GdTiMoO6 (Pmc2_1); PBEsol+U, on the structure from r²SCAN+U, of the electrons alone, at long wavelengths; refractive index (RI) 2.595; birefringence Δn 0.392
LaAg2Ti2NbO9 (Fmmm); r²SCANh, of the electrons alone, at long wavelengths; refractive index (RI) 2.442; birefringence Δn 0.019